Compound; Symmetry; Functional; Remark; Result
Cs2Rb2RuO4; C2/m, no. 12; DFT-r2SCAN; -; "electric field gradient (EFG) V_zz at oxygen nuclei -1.92 ×10²¹ V/m²; asymmetry parameter of the electric field gradient at O 0.23; magnitude of the O quadrupole coupling constant 1.19 MHz; max. NQR freq. (O) 0.353 MHz"
MnFeCo2; P4/mmm, no. 123; DFT-r2SCAN; metallic, and in good metals electrons carry most of the heat; "κ_e at 300 K (Wiedemann–Franz, PBEsol) 99 W/mK; Pugh ratio (K/G) 1.60; longitudinal speed of sound 6.51 km s⁻¹; speed of sound (transverse waves) 3.80 km s⁻¹; average speed of sound 4.21 km s⁻¹; Debye temperature 555 K; κ_ph,min 1.5 W/mK"
ZrPtZn11; C2/m, no. 12; DFT-r2SCAN; -; "real permittivity ε′ at 633 nm -4.3; Im(ε) at 633 nm 20"
Zr5TaGe4; P4/m, no. 83; DFT-r2SCAN; -; DOS at E_F with SOC 0.60 per eV per atom
BaAg2PdF6; C2/m; DFT-r2SCAN; -; compression modulus 59 GPa
Rb2GaAs2; P21/c; r2SCAN+rVV10; -; ΔH_f -0.61 eV/atom
Ni5GaSi; P4/mmm, no. 123; DFT-r2SCAN; -; "plasma frequency ω_p 3.96 eV; root-mean-square Fermi velocity 3.12 ×10⁵ m/s; ρλ 12.1 ×10⁻¹⁶ Ω m²; lowest plasma frequency ω_p 3.72 eV; ħω_p (max) 4.41 eV; ρ_0λ along the best axis 9.64 ×10⁻¹⁶ Ω m²"
Au5Zn3; Immm, no. 71; DFT-r2SCAN; -; V/N 16.2 Å3/atom
MgMnV4O12; C2, no. 5; r2SCAN+U shifted to the HSE06 gap; -; "589 nm refractive index for polarization 5° off the c-axis 2.10; index of refraction along b at a wavelength of 589 nm 2.27; refractive index nearly perpendicular to (100) at a wavelength of 589 nm 2.27"
CaScHf2N4; Imma, no. 74; DFT-r2SCAN; -; "ε″ (interband, 0.5 eV) 0.99; ε″ (interband, 0.75 eV) 0.29; ε″ (interband, 1 eV) 0.16; ε″ (interband, 1.25 eV) 1.7; ε″ (interband, 1.5 eV) 0.80; ε″ (interband, 2 eV) 0.25"
NiGe64; R-3m, no. 166; DFT-r2SCAN; -; "3d orbital population per Ni atom (occupied states) 9.1; occupied Ni 3d band center relative to the valence band maximum -1.51 eV; 4s orbital population per Ge atom (occupied states) 1.3; occupied Ge 4s band center relative to the valence band maximum -9.51 eV; 4p orbital population per Ge atom (occupied states) 2.7; occupied Ge 4p band center relative to the valence band maximum -4.00 eV"
La4BiSb2N2; C2/m, no. 12; r2SCAN+rVV10; -; interband ε_2 averaged over 800–2500 nm 4.3
C13H23BrO; P21, no. 4; r2SCAN+rVV10; -; ΔH_f -0.20 eV/atom
SrAgGaGe2; I-4m2, no. 119; DFT-r2SCAN; -; "4d orbital population per Ag atom (occupied states) 9.8; barycentre of the filled part of the Ag 4d band referenced to the Fermi energy -5.48 eV; 4s orbital population per Ga atom (occupied states) 1.3; barycentre of the filled part of the Ga 4s band referenced to the Fermi energy -6.55 eV; 4p orbital population per Ga atom (occupied states) 2.1; barycentre of the filled part of the Ga 4p band referenced to the Fermi energy -4.34 eV"
W2O2Te3Se4Cl8; Cc, no. 9; r2SCAN+U+rVV10; -; total magnetic moment per atom 0.11 μ_B/atom
Sc2Hf2Ag; I4/mmm, no. 139; DFT-r2SCAN; -; "shortest Sc–Ag bond length 2.98 Å; nearest-neighbour Hf–Hf distance 3.11 Å"
AgIn(HPO4)2; P21/c, no. 14; DFT-r2SCAN; -; "energy above the convex hull 0.0 meV atom⁻¹; cohesive energy E_c 4.65 eV/atom; ρ 4.29 g/cc"
Pt3InGa2; P21/m; DFT-r2SCAN; -; "plasma frequency ω_p 5.23 eV; root-mean-square Fermi velocity 8.70 ×10⁵ m/s; ρλ 16.5 ×10⁻¹⁶ Ω m²; lowest plasma frequency ω_p 3.73 eV; ħω_p (max) 6.35 eV; ρ_0λ along the best axis 11.4 ×10⁻¹⁶ Ω m²"
LaIrI; P-3m1; r2SCAN+rVV10; -; "onset of interband transitions 0.70 eV; opaque-surface solar absorptance α_sol 61 %; daylight transmittance of a 10 nm film 41 %; hyperbolic spectral bandwidth Δ(ħω) 0.00 eV; interband ε_2 averaged over 800–2500 nm 8.4"
MgCoSi; Pnma, no. 62; DFT-r2SCAN; -; "shortest Co–Si bond length 2.28 Å; shortest Mg–Co bond length 2.65 Å"
LiAgPdF6; P-31c, no. 163; DFT-r2SCAN; -; electron band mass 5.10 m0
BaCaSn3; Cmcm, no. 63; DFT-r2SCAN; -; "unscreened free-carrier plasma energy ħω_p 2.91 eV; lowest unscreened intraband plasma energy over electric-field directions 1.77 eV; lowest plasmon frequency 11.24 eV; negative of the ratio of the real to the imaginary part of the permittivity at 633 nm 0.00; opaque-surface solar absorptance α_sol 53 %; daylight transmittance of a 10 nm film 34 %"
Ba2Sr3Al5Sn; P-6m2, no. 187; DFT-r2SCAN; -; "unscreened free-carrier plasma energy ħω_p 2.14 eV; lowest unscreened intraband plasma energy over electric-field directions 1.60 eV; lowest plasmon frequency 10.54 eV; opaque-surface solar absorptance α_sol 47 %; daylight transmittance of a 10 nm film 26 %; hyperbolic spectral bandwidth Δ(ħω) 0.00 eV"
Tl3La2PuTe6; C2/m, no. 12; r2SCAN+rVV10; -; "avg. Bader charge (Tl) 0.49 e; avg. Bader charge (La) 1.72 e; avg. Bader charge (Pu) 1.59 e; avg. Bader charge (Te) -1.08 e"
Rb2Ag2ZrSe4; C222, no. 21; r2SCAN+rVV10; -; V/N 29.4 Å3/atom
MoIr2Al8; Immm, no. 71; DFT-r2SCAN; -; "4d orbital population per Mo atom (occupied states) 5.8; barycentre of the filled part of the Mo 4d band referenced to the Fermi energy -2.64 eV; 5d orbital population per Ir atom (occupied states) 8.2; barycentre of the filled part of the Ir 5d band referenced to the Fermi energy -3.91 eV; 3p orbital population per Al atom (occupied states) 2.1; barycentre of the filled part of the Al 3p band referenced to the Fermi energy -4.64 eV"
La2CoAgIn; P4/mmm, no. 123; DFT-r2SCAN; -; "electric field gradient (EFG) V_zz at lanthanum nuclei 8.62 ×10²¹ V/m²; asymmetry parameter of the electric field gradient at La 0.98; magnitude of the La quadrupole coupling constant 42.9 MHz; max. NQR freq. (La) 8.24 MHz; electric field gradient (EFG) V_zz at cobalt nuclei -12.8 ×10²¹ V/m²; asymmetry parameter of the electric field gradient at Co 0.00"
MnGaAl2; I4/mmm, no. 139; DFT-r2SCAN; -; "G 54.3 GPa; tensile modulus 135 GPa; Poisson's ratio σ 0.24; ρ 5.07 g/cc; hydrostatic bulk modulus 86.1 GPa; A_U 0.30"
ordered Na1.5Li0.5CeO3; C2/m, no. 12; DFT-r2SCAN; -; "shortest Ce–O bond length 2.25 Å; shortest Li–O bond length 2.39 Å; shortest Na–O bond length 2.41 Å"
FrW3Cl9; P-3, no. 147; r2SCAN+U+rVV10; -; "energy above the convex hull 128 meV atom⁻¹; ρ 5.49 g/cc"
Ba3Ta2O7; Cmmm, no. 65; r2SCAN+rVV10; -; DOS at E_F with SOC 0.38 per eV per atom
Ag3ZnAl2; Imma, no. 74; DFT-r2SCAN; -; "avg. Bader charge (Ag) -0.66 e; avg. Bader charge (Zn) 0.19 e; avg. Bader charge (Al) 0.90 e"